First-principles data

| compound | symmetry | functional | formation energy per atom [eV per atom] |
|---|---|---|---|
| AuBa2As | Pmn2_1, orthorhombic | r2SCAN | -1.1 |
| LiSi2BN4 | Pc, monoclinic | r2SCAN | -1.2 |
| K2Na2PdH4 | I4mm | r²SCAN+rVV10 | -0.3 |
| TlCsOF2 | P4/mmm, tetragonal | r2SCAN | -1.9 |